PBE+D3 predicts that substitutional Cl on the S site (ClS) (6-fold site) in antimony trisulfide (Sb2S3) [R-3m] (-0.5% (0001) epitaxial strain, dopant fraction 1/21) has a calculated maximum bandgap in the neighbourhood of the Fermi energy of 0.401 eV and a calculated highest occupied to lowest unoccupied eigenvalue gap of 0.000 eV. Measurements on undoped Sb2S3 (Pnma) find a band gap of 1.68 eV. HSE06@PBE gives substitutional Mg on the Cd site (MgCd) (site 3 of 6) in Cd2SSe [P3m1] (1 out of 18) a calculated maximum bandgap in the neighbourhood of the Fermi energy of 1.510 eV and a calculated highest occupied to lowest unoccupied eigenvalue gap of 1.510 eV.